Calculated properties

DFT (PBEsol) gives a carbon dopant on a germanium site (site 4 of 8) in rhombohedral ordered Sn0.1Ge0.8Si0.1 (space group R3m) (1 in 24) (remark: doubtful: it relaxed to a cell whose proportions differ from the given one's by over 8%) a density of states within about 0.4 eV of the Fermi energy of 0.117 states/eV per atom. hybrid DFT (HSE06) predicts that orthorhombic Pd5Sn (space group Cmme) has a density of states within about 0.4 eV of the Fermi energy of 0.451 states/eV per atom. r2SCAN+SOC gives a neutral platinum vacancy in hexagonal Pt2BiSb (space group P-6m2) (32-atom cell) a density of states within about 0.4 eV of the Fermi energy of 0.478 states/eV per atom. DFT (PBEsol) predicts that a neutral silver vacancy (4-fold site) in orthorhombic SrAg5Se4 (space group Immm) (30-atom cell) has a density of states within about 0.4 eV of the Fermi energy of 0.428 states/eV per atom. hybrid DFT (HSE06) predicts that a neutral V-on-W antisite in WTi2VC4 (space group R-3m) (32-atom cell) has a density of states within about 0.4 eV of the Fermi energy of 0.306 states/eV per atom. DFT (r2SCAN) gives a tungsten dopant on a niobium site in tetragonal ordered Ta2.5Nb0.5Rh (space group P-4m2) (1 in 4) a density of states within about 0.4 eV of the Fermi energy of 0.671 states/eV per atom. DFT (r2SCAN) predicts that a neutral Ba vacancy (site 1 of 2) in Ba3ScTi2O9 (space group P-3m1) (30-atom cell) (remark: doubtful) has a density of states within about 0.4 eV of the Fermi energy of 0.307 states/eV per atom, a spin polarization near EF of 15.44 %, a net spin magnetic moment per cell of 2.006 μ_B and a largest atomic spin magnetic moment of 0.816 μ_B. hybrid DFT (HSE06) gives Ag substituting for Mg in MgScCu4 (space group F-43m) (25% Ag) a density of states within about 0.4 eV of the Fermi energy of 0.390 states/eV per atom. SOGGA gives a neutral antimony vacancy in trigonal Hf3Zr3NiSb2 (space group P31m) (27-atom cell) a density of states within about 0.4 eV of the Fermi energy of 0.924 states/eV per atom. hybrid DFT (HSE06) predicts that a neutral Pd-on-Ca antisite in Ca2Ir3PdGe4 (space group P-4m2) (30-atom cell) has a density of states within about 0.4 eV of the Fermi energy of 0.339 states/eV per atom. r2SCAN+SOC predicts that a gold dopant on a silver site (4-fold site) in orthorhombic LaAg2Al2 (space group Cmme) (1 in 12) has a density of states within about 0.4 eV of the Fermi energy of 0.539 states/eV per atom. DFT (r2SCAN) gives a neutral zirconium-on-titanium antisite defect (site 2 of 2) in rhombohedral Ti2Zr2MoC5 (space group R3m) (40-atom cell) a density of states within about 0.4 eV of the Fermi energy of 0.228 states/eV per atom.